{"compound": "a-InGaZnO4 obtained at a quenching rate of 270 K ps⁻¹", "system": "Ga atom (bonded to 4 O; 3.16 Å from the defect) at an O vacancy holding one H (charge +1; as H on metal; the missing O was bonded to 2 In and 1 Ga; nearest metals Ga at 1.9 Å, In at 2.3 Å, In at 2.6 Å, Zn at 2.8 Å and In at 3.1 Å)", "method": "DFT-r2SCAN", "remark": "not checked against measurements; a learned potential made the glass; without the cell's charged background, about 0.2 eV higher per unit of positive charge; with the core hole its sign may differ", "ΔE_B(Ga 1s, initial state) with respect to the pristine-film Ga average [eV]": 0.25, "initial-state ΔBE(Ga 1s) vs. the same atom without the defect [eV]": 0.14}
{"compound": "amorphous Ga2O3", "system": "Ga atom (bonded to 4 O; 3.51 Å from the defect) at an O vacancy (charge +2; the missing O was bonded to 4 Ga; nearest metals Ga at 1.9 Å, Ga at 2.1 Å, Ga at 2.4 Å, Ga at 2.6 Å and Ga at 3.1 Å)", "method": "DFT-r2SCAN", "remark": "not checked against measurements; a learned potential made the glass; without the cell's charged background, about 0.2 eV higher per unit of positive charge; with the core hole its sign may differ", "ΔE_B(Ga 1s, initial state) with respect to the pristine-film Ga average [eV]": 0.31, "initial-state ΔBE(Ga 1s) vs. the same atom without the defect [eV]": 0.39}
{"compound": "amorphous InGaZnO_x (In/Ga/Zn molar ratio 1/3/2)", "system": "Ga atom (neighbours O at 1.87, 1.91 and 1.92 Å; H at 1.62 Å; nearest metal Zn at 2.88 Å; 1.62 Å from the defect) at an O vacancy holding one H (charge +1; as H on metal; the missing O was bonded to 1 Ga and 3 Zn; nearest metals Ga at 1.7 Å, Zn at 2.1 Å, Zn at 2.1 Å, Zn at 2.3 Å and Ga at 3.0 Å)", "method": "DFT-r2SCAN", "remark": "not checked against measurements; a learned potential made the glass; without the cell's charged background, about 0.2 eV higher per unit of positive charge; with the core hole its sign may differ", "ΔE_B(Ga 1s, initial state) with respect to the pristine-film Ga average [eV]": 0.71, "initial-state ΔBE(Ga 1s) vs. the same atom without the defect [eV]": 0.50}
{"compound": "amorphous In-Ga-Zn oxide (In:Ga:Zn = 2:1:1)", "system": "Ga atom (bonded to 4 O; 3.31 Å from the defect) at an O vacancy (charge +2; the missing O was bonded to 2 Ga and 1 Zn; nearest metals Zn at 2.0 Å, Ga at 2.2 Å, Ga at 2.3 Å, Ga at 2.5 Å and Ga at 3.3 Å)", "method": "DFT-r2SCAN", "remark": "not checked against measurements; a learned potential made the glass; without the cell's charged background, about 0.2 eV higher per unit of positive charge; with the core hole its sign may differ", "ΔE_B(Ga 1s, initial state) with respect to the pristine-film Ga average [eV]": -0.07, "initial-state ΔBE(Ga 1s) vs. the same atom without the defect [eV]": 0.06}